Simulation summary

| Compound | System | Functional | Remark | Result |
|---|---|---|---|---|
| bare copper(111) | reaction CF3COOH → O2CCF3* + H*, surface cell area 0.88 nm², p = 10 Pa | transition-state theory on rev-vdW-DF2//r2SCAN+rVV10 | this method missed its lab check on sticking probabilities; assumes that the H is carried off | log10 of the net rate per site in s⁻¹ at 150 °C, ignoring competing reactions 0.1; log10 of the net rate per site in s⁻¹ at 250 °C, ignoring competing reactions 0.1; log10 of the net rate per site in s⁻¹ at 350 °C, ignoring competing reactions 0.1; log10 of the net rate per site in s⁻¹ at 450 °C, ignoring competing reactions 0.2 |
| amorphous HfO2 surface bearing 6.7 OH groups per nm² | reaction O-[C3H9Si]* + HfCpCl3 → O-Hf(C5H5)Cl2* + [C3H9Si]Cl (HfCpCl3 = trichloro(cyclopentadienyl)hafnium) at a full inhibitor layer of (dimethylamino)trimethylsilane (bound by SiMe3(NMe2) + H* → SiC3H9* + C2H7N; 2.5 per nm²), surface cell area 1.19 nm², p = 10 Pa | transition-state theory on HSE06-D3(BJ)//r2SCAN+rVV10 | not checked against measurements; from a constrained structure, not a true saddle; one patch of a glass that a learned potential made; the products lie above the transition state; with estimated vibrations | log10 of the net rate per site in s⁻¹ at 150 °C, ignoring competing reactions -0.1; log10 of the net rate per site in s⁻¹ at 250 °C, ignoring competing reactions 0.3; log10 of the net rate per site in s⁻¹ at 350 °C, ignoring competing reactions 0.1 |
| amorphous Si3N4, surface groups: 4.3 NH2/nm² + 4.3 NH/nm² | reaction [C2H3O2]* + TiCl4 → Cl* + [C2H3O2]TiCl3 at a full inhibitor layer of acetic acid (bound by AcOH + NH2* → C2H3O2* + NH3; 4.3 per nm²), surface cell area 1.16 nm², p = 10 Pa | transition-state theory on rev-vdW-DF2//r2SCAN+rVV10 | not checked against measurements; its edge-sharing tetrahedra may be unusually reactive; one patch of a glass that a learned potential made; the slab has a lower form; with estimated vibrations | log10 of the net rate per site in s⁻¹ at 150 °C, ignoring competing reactions -8.6; log10 of the net rate per site in s⁻¹ at 250 °C, ignoring competing reactions -7.1; log10 of the net rate per site in s⁻¹ at 350 °C, ignoring competing reactions -6.0 |
| bare ruthenium(0001) | reaction HfCl4 → HfCl3* + Cl* at a full inhibitor layer of methanethiol (bound by MeSH → CH3S* + ½ H2; 6.3 per nm²), less one molecule per cell,, surface cell area 1.57 nm², p = 10 Pa | transition-state theory on rev-vdW-DF2//r2SCAN+rVV10 | not checked against measurements; an unconfirmed saddle; the inhibitors move aside, over an unknown barrier; the product can fall back, so it assumes a further step that takes 1 s; with estimated vibrations | log10 of the net rate per site in s⁻¹ at 150 °C, ignoring competing reactions -0.5; log10 of the net rate per site in s⁻¹ at 250 °C, ignoring competing reactions -0.7; log10 of the net rate per site in s⁻¹ at 350 °C, ignoring competing reactions -2.5 |